H interstitial near the nitrided SiO2–4H-SiC(11-20) interface, 6.8 Å into the 4H-SiC from interface 2, bonded to 1 C at charge +1, bonded to 4 Si at charge -1; TASK (remark: one site in one model; a metastable level in HSE06; its depth differs with its charge; the same calculation in HSE06 missed its lab check); E(0/-1) − E_V in terms of the 4H-SiC valence band edge 0.74 eV